Simulation summary

SnMo3SiN5 (P-3)
functional: r2SCAN+rVV10
density: 6.45 g/cm3
energy relative to competing phases: 45 meV/atom
E_coh: 5.75 eV atom⁻¹
electronic density of states at the Fermi level N(EF): 0.12 per eV per atom

Cr4Si3 (C2/m)
functional: DFT (r2SCAN)
formation energy: 0.01 eV atom⁻¹